Formula & Symmetry & System & Functional & Remark & Result \\
\hline
MgZn3Se4 & P-43m, no. 215 & C incorporated on the Mg sublattice, alloy with an ordered atomic arrangement & r2SCAN & - & shortest C–Se bond length, q = -1 1.76 angstrom; C displacement from the ideal lattice site, charge state -1 2.89 angstrom \\
Nb2 cluster on defective freestanding 1L-MoS2, with 1 of every 16 top-face S atoms missing & - & most stable structure located, not reacted with the substrate & PBEsol & the same calculation in r2SCAN+rVV10 missed its lab check; each separated part has a vacancy of its own; rests on an intact structure that is metastable against reacting with the surface; the flat form isn't level & energy released per atom when isolated adatoms aggregate into the cluster (positive if exothermic) -0.22 eV; single-atom removal energy, referenced to an isolated adatom on the surface -0.44 eV \\
near-interface Ga vacancy in a pseudomorphic Al0.25Ga0.75N/GaN(0001) heterostructure & - & d = 4.2 Å from interface 2 into GaN, (000-1) N-face of GaN abutting Al0.25Ga0.75N, NN: 4 N & HISS & one site in one model; a metastable level in HSE06; the defect moves or rebonds away from this site; a broken-symmetry spin state; the same calculation in HSE06 missed its lab check & +2/+1 CTL relative to the GaN VBM 0.30 eV \\
homogeneous gas reaction in which In(CH3)Cl2 and Al(CH3)3 swap ligands to yield In(CH3)2Cl and Al(CH3)2Cl & - & - & ωB97X-D3(BJ) & - & In–Cl bond distance (reacting bond, first reactant) 2.31 angstrom; BO_Mayer(In–Cl) of the reacting bond in reactant 1 1.00; In partial charge in the first reactant (Hirshfeld scheme) 0.64 e; length of the reacting Al–C bond in the second reactant 1.96 angstrom; Mayer's bond order for the reacting aluminum-carbon bond in the second-listed reactant 1.05; Hirshfeld charge on Al in the second reactant 0.59 e \\
Ge (germanium) & - & complex of B on a lattice site and N on a lattice site, spin magnetic moments of 2 and 1 μB in charge states -2 and -3, respectively & r2SCAN & one charge is never the lowest (negative U); the spin is unsure; a lower electronic state was found; it has rearranged away from the named sites; the pair isn't bound at some charges; one charge would lose its carrier to a band; such energies were too low in their lab check & E_abs for electron photoemission to the conduction band from q = -3 (vertical) 0.06 eV; vertical optical emission energy, defect to valence band, charge -3 before capture 0.38 eV \\
amorphous SiO2 with one OH group to six Si (modelled as Si36O75H6) & - & reaction Si-O + CH3OH → Si-OCH3 + H-O of one molecule with one Si-O bond, at one 1.63 Å bond picked for a low transition state, with the attacked Si bonded to 4 O, and the leaving O to 2 Si at an angle of 136° to the bond & r2SCAN+rVV10 & barely checked against measurements; the glass is a bond-switching model; probably about 0.2 eV too low, to judge by coupled cluster on molecules & reaction barrier measured from the free molecule and the empty glass 0.37 eV \\
a-In-Ga-O (cation ratio In:Ga = 2:1) & - & In atom (bonded to 6 O; 3.71 Å from the defect) at an O vacancy holding one H (charge -1; as H on metal; the missing O was bonded to 2 In and 2 Ga; nearest metals In at 1.6 Å, In at 2.0 Å, Ga at 2.2 Å, Ga at 3.0 Å and Ga at 3.3 Å) & LAK on r2SCAN geometries & such values missed their lab check, which had only other elements; a learned potential made the glass; it may ionize in a larger cell; metals trap two of the electrons, and in HSE06 such forms are almost never as stable as charge +1; includes a lasting rearrangement of the glass & quadrupole coupling constant C_Q of ¹¹⁵In 128 MHz \\
Ir (iridium) & Fm-3m, no. 225 & atomic carbon adsorbed on the (111) surface, non-reconstructed (332) vicinal, 12.5 Å terraces between close-packed type-B steps with triangular microfacets, C binding to 1 Ir on the step edge, 1 in the terrace and 2 at the step bottom, C–C spacing 8.1 Å along the step & r2SCAN+rVV10 on rescaled PBEsol geometries & not checked against measurements & E − E(most stable terrace site) -0.13 eV \\
alpha-cristobalite SiO2 (101) (fluorine coverage: 4.9 atoms/nm²) & - & one impact of a neutral 25 eV Ar atom, incident along the surface normal, on a trajectory passing 0.67 Å from the F atom 0.9 Å above the top and 1.21 Å from the Si atom 0.6 Å below the top, substrate at 0 K, at the moment of maximum force on the projectile & PBEsol on r2SCAN geometries & not checked against measurements; one trajectory, not a mean & potential energy change ΔE_pot from the resting slab and far-off projectile 8.62 eV \\
SiHCl2 adsorbed on a silicon-terminated NbSi2(10-12) slab precovered with 11.7 fluorine atoms per nm² & - & cell cross-section 1.53 nm^2 & rev-vdW-DF2 & this method missed its lab check on clean surfaces; the surface itself rearranges; the layer has a lower arrangement that the search missed; may include a further rebuilding of the surface & formation energy relative to HCl(g), SiH4(g) and H2(g) -2.52 eV \\
Si (silicon) & Fd-3m, no. 227 & Cr replacing Si at the 90° Lomer dislocation, Burgers vector 1/2⟨110⟩, line along ⟨110⟩, glide plane (001), core structure: 5/7 ring, one defect per 15.4 Å of line & HSE06 on r2SCAN geometries & not checked against measurements; the crystal between the cell's cores is strongly sheared & most stable charge state at the dislocation core with the Fermi level at mid-gap -1 e; stable q (bulk site, EF − EV = Eg/2) 0.00 e; (0/-1) transition level above the bulk valence band maximum for the defect in bulk material 0.88 eV \\
amorphous In-Ga-Zn-O (In:Ga:Zn = 5:1:3) & - & O atom (bonded to 3 In and 1 Ga at 2.14 to 2.22 Å), defect-free quenched configuration #6 & LAK on r2SCAN geometries & such values missed their lab check; a learned potential made the glass; the sign means little, as η is near 1 & C_Q(¹⁷O) 1.72 MHz \\
BaZrO3 (perovskite, 8 f.u.) with Sc-for-Zr substitution (×2) and O vacancy (×1) & - & most stable configuration found, fully relaxed (zero stress), space group P4/mmm, a ≤ b ≤ c in pseudocubic setting, single domain, clamped, 0 K & r2SCAN+rVV10 with PBEsol's Born charges and ε∞ & this method missed its lab check; functionals disagree on whether it's polar; its symmetry isn't settled & mean static relative permittivity 41.2; a-axis static dielectric constant 40.4; static κ along the b axis 40.4; static dielectric constant along c 42.9 \\
clean monoclinic HfO2(-111) surface & - & C atom (bonded to 3 H and Al, and to Hf of the surface) of intact adsorbed AlMe2(OiPr), surface coverage 0.76 nm⁻² & HSE06 ΔSCF on r2SCAN+rVV10 geometries & not checked against measurements & C 1s CLS (reference: C bonded to 3 H and Al in AlMe2(OiPr) gas) -0.77 eV \\
bare (111)-oriented platinum surface & - & ordered monolayer of the phosphonic acid C10H6F17O3P (R-PO(OH)2 → RPO3H* + ½ H2, R = 1H,1H,2H,2H-perfluorodecyl) & optB88-vdW on rev-vdW-DF2 geometries & not checked against measurements; a small difference, which magnifies errors & reaction energy ΔEr per molecule inserted into the monolayer (from 2.50 to 3.00 molecules/nm², negative if downhill) -2.6 eV; reaction energy ΔEr per molecule inserted into the monolayer (from 3.00 to 3.75 molecules/nm², negative if downhill) -2.0 eV \\
gaseous Si(O)HBr & - & name: bromohydridooxosilicon & binary-encounter-Bethe (BEB) theory on Hartree-Fock orbitals with an ωB97M-V threshold & this method missed its lab check & maximum total EI cross section 8.32 Å² \\